{"formula": "W self-diffusion along the Σ3 (110) twist grain boundary in bcc W", "xc": "RPBE", "remark": "the same calculation in r2SCAN missed its lab check", "migration barrier of the W vacancy (along [1-12]) [eV]": 1.41, "migration barrier of the W vacancy (along [1-1-1]) [eV]": 1.23, "migration barrier of the W self-interstitial (along [1-12]) [eV]": 0.18, "migration barrier of the W self-interstitial (along [1-1-1]) [eV]": 0.18}